{"compound": "initially unpassivated iridium (100) surface with oxygen adsorbed to an areal density of 10.2 atoms/nm²", "system": "reaction 1/2 O2(g) → O(surface), 1.18 nm² cell", "method": "rev-vdW-DF2//r²SCAN+rVV10", "remark": "r2SCAN+rVV10 missed its lab check; a rebuilt layer, which a real surface needn't reach", "average reaction energy from zero to this coverage [eV]": -1.82, "coverage-averaged reaction energy, 6.8 nm⁻² → this coverage [eV]": -1.23}
{"compound": "substrate-free graphene", "system": "recoil ejection of C from the surface, kick along the outward normal to the C atom, which has 3 C-C bonds to the surface and is outermost, 3.91 nm² cell at 0 K", "method": "r²SCAN+rVV10 on r²SCAN geometries", "remark": "the same calculation in r2SCAN missed its lab check on differences between elements' cohesive energies; may be of another electronic state than r2SCAN's", "vertical dissociation energy for removing a neutral carbon atom at fixed geometry [eV]": 15.54}
{"compound": "monoclinic (P21/c) HfO2 with La on 6.25% of the cation sites and Ta on 6.25% of the cation sites", "system": "clamped to the polar phase's (001) plane at -2% biaxial strain, in its own lowest orientation, one quasi-random Hf28La2Ta2O64 cell", "method": "HSE06 on r²SCAN+rVV10 geometries", "remark": "not checked against measurements", "energy relative to the polar orthorhombic Pca2_1 film [meV per formula unit]": -36.9}
{"compound": "a-InGaZnO (In:Ga:Zn = 1:1:2)", "system": "11 O atoms (those within 4 Å of the defect) at interstitial H (charge -1; as H on metal; nearest metals Ga at 1.7 Å, Zn at 2.2 Å, In at 2.2 Å, Zn at 2.8 Å and In at 3.1 Å)", "method": "DFT (r2SCAN)", "remark": "not checked against measurements; a learned potential made the glass; usually not the lowest form at this charge; without the cell's charged background, about 0.2 eV higher per unit of positive charge", "average initial-state O 1s core-level binding energy shift relative to the same atoms in the defect-free structure [eV]": -0.12}
{"compound": "MoO2Br2(ads) → MoO2Br(ads) + Br(ads) on Mo(110) at an Al precoverage of 14.3 nm⁻²", "system": "1.12 nm² cell", "method": "optB88-vdW//rev-vdW-DF2", "remark": "the same calculation in rev-vdW-DF2 missed its lab check on clean surfaces' barriers; an adsorbed state may be short-lived; it may split as it lands", "activation energy (Ea) relative to the adsorbed reactant state [eV]": 0.17}
{"compound": "β-Ga2O3", "space_group": "C2/m", "system": "(V_O–Hf_Ga) defect complex, on the Ga site with 6 O neighbours at a mean 2.00 Å and the O site with 4 Ga neighbours at a mean 2.01 Å, net spin 1 μB at charge +2 and 0 μB at charge +1, in a metastable form at charge +2 and +1", "method": "DD-r²SCAN", "remark": "one charge is never the lowest (negative U); the pair isn't bound at some charges", "mass-weighted atomic displacement between the relaxed +2 and +1 charge states [amu^½ Å]": 3.78, "maximum atomic displacement between charge states +2 and +1 [angstrom]": 0.32}
{"compound": "W interstitial impurity inside a free-standing trigonal-prismatic (2H) MoS2 monolayer", "method": "r²SCAN+rVV10 + spin-orbit coupling", "remark": "the same atoms are lower as another defect; such values missed their lab check", "(1+/0) donor level above the valence band [eV]": 0.15, "(1+/0) donor level below the conduction band [eV]": 1.58, "charge-state transition energy E(+1/0) on the absolute vacuum scale [eV]": -5.98, "(0/1−) acceptor level above the valence band [eV]": 2.03, "(0/1−) acceptor level below the conduction band [eV]": -0.31, "charge-state transition energy E(0/-1) on the absolute vacuum scale [eV]": -4.09}
{"compound": "amorphous indium zinc oxide with an atomic In:Zn ratio of 1:2", "system": "Zn atom (neighbours O at 1.92, 1.94, 1.98 and 2.05 Å; nearest metal Zn at 2.96 Å; 3.49 Å from the defect) at interstitial H (charge +1; as a hydroxyl; nearest metals Zn at 2.5 Å, In at 2.6 Å, Zn at 2.6 Å, Zn at 2.6 Å and In at 3.0 Å)", "method": "DFT (r2SCAN)", "remark": "not checked against measurements; a learned potential made the glass; includes a lasting rearrangement of the glass; without the cell's charged background, about 0.2 eV higher per unit of positive charge; with the core hole its sign may differ", "initial-state Zn 1s binding energy relative to the average for zinc in the defect-free film [eV]": -0.19, "initial-state Zn 1s core-level binding energy shift relative to the same atom in the defect-free structure [eV]": -0.26}